First-principles data

Ag1 B1 O2 (C2/c) by r2SCANh → calculated minimum direct energy gap 2.916 eV
Mg2 Pb1 Sb4 Si1 (I4̄), (001)-plane biaxial strain: +1.6% by PBEsol (remark: doubtful: the gap is so narrow that the bands may be crossed or inverted) → calculated minimum direct energy gap 0.249 eV
beta-Ge₃N₄, 10 GPa by HSE06 → calculated minimum direct energy gap 4.346 eV
AlPS3Se (P1), +1.6% biaxial strain in the (001) plane by r2SCAN → calculated minimum direct energy gap 2.511 eV
Ge1 Hf2 O8 Si1 (C2/m) by r2SCAN → calculated minimum direct energy gap 2.247 eV
33R-SiC, (112̄0)-plane biaxial strain: +0.5% by DD-r2SCANH → calculated minimum direct energy gap 4.388 eV; vs experimental value: unstrained SiC (cubic, F-43m): smallest direct gap = 6.0 eV (300 K)
SnSi3O8 (Pmmm), on the lattice of GeSi3O8 by HSE06 → calculated minimum direct energy gap 6.442 eV
Bi2 Ca1 O6 (P3̄1m) by RS-DDH → calculated minimum direct energy gap 3.168 eV
Mg4 S3 Se2 Zn1 (R3m), (0001)-plane biaxial strain: -1% by HSE06 → calculated minimum direct energy gap 3.275 eV
S3 Te2 Zn5 (R3m) by GAM → calculated minimum direct energy gap 0.374 eV
cotunnite-type CaH₂ by PBEsol → calculated minimum direct energy gap 3.566 eV
Mg4 Se5 Zn1 (R3m) by HSE06 → calculated minimum direct energy gap 2.978 eV